Simulation summary

TASK gives an As dangling bond (backed by one As, one Ga and one In) near the interface of Al2O3 on As-terminated In0.5Ga0.5As(001) (0.9 Å into the In0.5Ga0.5As from interface 1, the upper As-terminated (001) face of In0.5Ga0.5As against Al2O3) (remark: one site in one model; shallow levels aren't counted; the carrier is trapped on other atoms nearby) a most stable defect charge state with the Fermi energy at the valence-band maximum of In₀.₅Ga₀.₅As of 0.00 e and a charge state with the lowest formation energy for E_F at the CBM of In₀.₅Ga₀.₅As of -1 e.